Simulation summary

Crystal & Space group & System & Theory & Remark & Formation energy from the elements [eV atom⁻¹] \\
\hline
scheelite-type ZrGeO$_4$ & - & - & SevenNet-l3i5 (machine-learned potential) & - & -2.50 \\
LaAsTe & Pnma, orthorhombic & - & DFT-PBEsol & - & -1.32 \\
Td-TaIrTe$_4$ & - & 2D form, 1 layer thick & PET-OMAD-S+D3(BJ) (machine-learned potential) & - & -0.08 \\
Al$_5$InN$_6$ & C2/m, monoclinic & - & SCAN & doubtful: it includes the strain energy of another functional's geometry & -1.12 \\
HfSn3O8 & P2/m & - & MACE-MPA-0 (machine-learned potential) & - & -2.29 \\
MgZnSnO$_4$ & Imma, orthorhombic & - & DFT-PBE & - & -1.84 \\
Ga$_2$NP & P3m1, trigonal & - & DFT-PBEsol & - & -0.24 \\
Si5C3Ge2 & I-4m2 & - & DFT-PBEsol & - & 0.21 \\